Calculated properties

GeO$_{14}$Ti$_3$Y$_4$ [#166] was studied in r²SCAN, where its rms displacement at 298 K (Y, c) equals 0.081 Å, its rms displacement at 298 K (Y, perpendicular to c) equals 0.101 Å, its rms displacement at 298 K (Ti, c) equals 0.066 Å, its rms displacement at 298 K (Ti, perpendicular to c) equals 0.081 Å, its rms displacement at 298 K (Ge, c) equals 0.053 Å and its rms displacement at 298 K (Ge, perpendicular to c) equals 0.056 Å.
Within HSE06+SOC, n-type carriers in HgSe$_2$Zn [#31] is found to have a Seebeck coefficient at 300 K (doping 1e+18 per cm³) of -178 μV/K and a Seebeck coefficient at 300 K (doping 1e+19 per cm³) of -58 μV/K.
Within r2SCAN+U, FeO$_6$ScTe [#102] is found to have a mean on site force constant (Fe) of 222 N/m, a mean on site force constant (Sc) of 253 N/m, a mean on site force constant (Te) of 697 N/m and a mean on site force constant (O) of 230 N/m.
cubic rubidium lead fluoride was studied in r²SCAN (remark: has imaginary modes), where its most imaginary phonon frequency equals -95 cm-1, its highest phonon frequency equals 444 cm-1 and its highest longitudinal phonon frequency at gamma equals 372 cm-1.
InPS$_4$ [#82] was studied in r²SCAN, where its rms displacement along one axis at 0 K (In) equals 0.044 Å, its rms displacement along one axis at 0 K (P) equals 0.049 Å and its rms displacement along one axis at 0 K (S) equals 0.059 Å.
InOY$_3$ [#221] was studied in r²SCAN (remark: without LO-TO splitting), where its highest zone-center phonon frequency equals 386 cm⁻¹.
MoO$_6$Sc$_2$ [#136] was studied in r²SCAN, where its strongest Raman line equals 812 cm-1, its strongest Raman line percent of area equals 39, its strongest Raman line efficiency equals 910 ×10⁻⁹ per cm per sr, its total Raman efficiency equals 2300 ×10⁻⁹ per cm per sr and its mean electronic permittivity equals 5.66.
Within r2SCAN+U and HSE06, Bi$_3$Cr$_4$O$_{12}$Y [#6] (remark: signs depend on the cell's orientation) is found to have a piezoelectric strain coefficient (d31) of -0.2 pC/N, a piezoelectric strain coefficient (d32) of -0.7 pC/N, a piezoelectric strain coefficient (d33) of 0.0 pC/N and a piezoelectric strain coefficient (d35) of 0.9 pC/N.
Within r2SCAN+rVV10, C$_3$H$_3$F$_3$NNaO$_3$S [#62] is found to have a vibrational free energy (50 K) of 139 meV/atom, a vibrational free energy (100 K) of 136 meV/atom, a vibrational free energy (200 K) of 125 meV/atom, a vibrational free energy (298 K) of 108 meV/atom, a vibrational free energy (600 K) of 28 meV/atom and a vibrational free energy (1000 K) of -123 meV/atom.
Within r²SCAN, GaN$_4$TaZn$_2$ [#31] is found to have a rms displacement along one axis at 0 K (Zn) of 0.041 Å, a rms displacement along one axis at 0 K (Ga) of 0.036 Å, a rms displacement along one axis at 0 K (Ta) of 0.027 Å and a rms displacement along one axis at 0 K (N) of 0.051 Å.
Hole transport in AuBa$_2$Sb [#225] was studied in HSE06+SOC, where its highest power factor over relaxation time (with a coefficient of at least 100 microvolt per K, 300 K) equals 21 ×10¹⁰ W/(m K² s).
Within HSE06+SOC, Ru4Al3B2 [P4/mmm] is found to have a undoped conductivity over relaxation time (300 K) of 220 ×10¹⁸ per Ω m s, a undoped conductivity over relaxation time (600 K) of 220 ×10¹⁸ per Ω m s and a undoped conductivity over relaxation time (900 K) of 220 ×10¹⁸ per Ω m s.